Formula  Case  Method  Remark  Result
a-Al2O3/(-201) β-Ga2O3 heterostructure  O atom (bonded to 3 Al at 1.75 to 1.87 Å; 3.0 Å from the defect's centre; 3.4 Å into the amorphous Al2O3 from the interface) at an O vacancy (charge +2; 5.4 Å into the amorphous Al2O3 from the interface) in a stack  PBEsol ΔSCF on HSE06 geometries  atoms' shifts narrowly missed their lab check; one small model of the interface; the glass has partly ordered; includes a wider rearrangement of the stack; atoms move off their sites  core-level O 1s binding-energy shift (relative to the same atom without the defect) 0.97 eV; initial-state part of the O 1s shift (relative to the same atom without the defect) 0.93 eV; final-state (screening) part of the O 1s shift (relative to the same atom without the defect) 0.04 eV
gas-phase reaction TiCp2Me2 + HF → TiCpMe2F + CpH  -  transition-state theory on PBE0-D3(BJ)  not checked against measurements; the barrier from the reactants' complex may be much higher  log10 of the rate per molecule in s⁻¹ under 100 Pa of the co-reactant (200 °C) -4.0; log10 of the rate per molecule in s⁻¹ under 100 Pa of the co-reactant (300 °C) -2.8; log10 of the rate per molecule in s⁻¹ under 100 Pa of the co-reactant (400 °C) -1.9
low-density a-InGaZnO4 (ρ = 4.75 g/cm³)  O atom (of a hydroxyl; neighbours Ga at 1.92 Å (which has 4 O), In at 2.15 Å (5 O); H at 0.973 Å; 0.97 Å from the defect) at interstitial H (charge +1; as a hydroxyl; nearest metals Ga at 2.6 Å, In at 2.8 Å, Ga at 2.9 Å, Zn at 3.0 Å and Zn at 3.4 Å)  LAK on r2SCAN geometries  such values missed their lab check; a learned potential made the glass  quadrupole coupling C_Q of ¹⁷O -6.63 MHz; field-gradient asymmetry η 0.56
amorphous Ga2O3  Ga atom (bonded to 6 O at 1.93 to 2.24 Å), defect-free, quenched sample 2  LAK on r2SCAN geometries  such values missed their lab check; a learned potential made the glass  quadrupole coupling C_Q of ⁷¹Ga -10.2 MHz
MoOBr2(a) → MoOBr(a) + Br(a) on the Si-terminated (112) face of the tetragonal polymorph of MoSi2  -  r2SCAN+rVV10//rev-vdW-DF2  this method puts whole depositions too far uphill  reaction energy (each species adsorbed separately) -0.59 eV
the aqueous conversion of [Bi(C2H8NO)(OH)(H2O)5]³⁺ (distorted pentagonal bipyramidal, singlet, ligand bound by 1 alcohol OH, protonated at amine N and coordinated alcohol O) to [Bi(C2H7NO)(H2O)6]³⁺ (dodecahedral, singlet, ligand bound by 1 alcohol OH and 1 amine N, protonated at coordinated alcohol O)  balanced by liquid water; ligand, in any protonation state: ethanolamine  r2SCAN-D4/SMD//B3LYP-D4 with no outer waters  not checked against measurements  standard Gibbs energy change at 25 °C -2.3 kJ/mol
Rh self-diffusion along the coincidence interface of Rh(111) with N-terminated TiN(111)  near-coincidence 16:13 cell, rotated through 13.9°, TiN layer under -0.4% and -0.4% in-plane strain  GGA-PBEsol  the same calculation in r2SCAN missed its lab check; an idealized interface  formation energy of the Rh vacancy 0.65 eV; formation energy of the Rh self-interstitial 4.26 eV
saddle point for the gas-phase SiCl4 + SiH2I2 → SiCl3I + SiH2ClI ligand-exchange reaction  S = 0 pathway  ωB97X-D3(BJ)  -  magnitude of the imaginary frequency 129 cm-1; total Hirshfeld charge on the first reactant's atoms -0.18 e
a-Si3N4 slab terminated by NH2 (4.3 nm⁻²) and NH (4.3 nm⁻²)  reaction Ru(tmm)(CO)3 → Ru(tmm)(CO)2* + CO (Ru(tmm)(CO)3 = tricarbonyl(trimethylenemethane)ruthenium) at a full inhibitor layer of 1,2,4-triazole (bound by triazole + NH2* → C2H2N3* + NH3; 3.4 per nm²), 1.16 nm² supercell  r2SCAN+rVV10  one patch of a glass that a learned potential made; the slab has a lower form  Bader charge of the reacting Ru atom at the transition state 0.81 e
the fcc Rh(111) / about 10 Å of melt-quenched Ta3SiN2 / fcc Rh(111) junction  the lowest in energy of 3 small samples, listed from the bottom up, close-packed rows parallel, the two leads aligned  r²SCAN  a learned potential made the glass  mean Bader charge of the interlayer's Ta atoms 1.46 e; mean Bader charge of the interlayer's Si atoms 0.16 e; mean Bader charge of the interlayer's N atoms -1.74 e
extra Cu atom in borosilicate glass with four B to 15 Si  q = -1, average of the lowest-energy sites of the cells  r²SCAN  the glass is a bond-switching model  Bader charge of Cu -0.12 e; net spin moment 0 μB
180° ferroelectric domain wall lying in the (10-10) plane of wurtzite Al0.926Ca0.037Hf0.037N  zigzag inversion domain boundary (IDB*), single random configuration of 216 sites  r2SCAN on r2SCAN+rVV10 geometries  not checked against measurements  wall energy 204 mJ/m²; mean barrier for the wall to move one step, held flat 487 mJ/m²